Calculated properties

Ta8VC4S8 [R-3m] was studied in r²SCAN, where its calculated band gap equals 0.00 eV.